{"formula": "Ni2PtS4", "sg": "Imma", "xc": "r2SCAN", "remark": "metallic, and in good metals electrons carry most of the heat", "Pugh's ratio B/G": 2.13, "longitudinal sound velocity [km/s]": 5.07, "transverse speed of sound [km/s]": 2.72, "vm [km/s]": 3.04, "Debye temperature [K]": 358, "minimum lattice thermal conductivity κ_min [W/m·K]": 0.92}